Computed values

| Formula | Symmetry | Case | Theory | Remark | Result |
|---|---|---|---|---|---|
| hexagonal niobium palladium germanide NbPdGe | P6̄2m | - | vdW-DF-C09 | - | electronic DOS in a window of about ±0.4 eV centered on the Fermi energy 0.727 states/eV per atom |
| orthorhombic ordered LaP₀.₈As₀.₂ (010) surface | Immm | film thickness 12.0 Å | GGA-PBEsol | - | work function φ 3.7 eV |
| monoclinic zirconium manganese antimonide Zr₁₀MnSb₅ | C2 | - | r2SCAN meta-GGA | - | electronic DOS in a window of about ±0.4 eV centered on the Fermi energy 0.747 states/eV per atom; spin polarization near E_F 0.04 %; maximum spin magnetic moment on a single atom 3.678 μB |
| orthorhombic lithium strontium arsenide LiSrAs (010) surface | Pnma | film thickness 6.7 Å | PBEsol+D3 | doubtful: it includes the strain energy of another functional's geometry | γ_surf 1.0 J m-2 |